Calculated properties

Within r²SCAN, Ru at the Σ5 (210)[001] symmetric tilt grain boundary in bcc W (one solute atom per 0.90 nm²) (remark: not checked against measurements) is found to have a surface binding energy of the solute relative to a substitutional site in bulk W, negative for binding, for the site inherited from the cleaved boundary of -1.78 eV.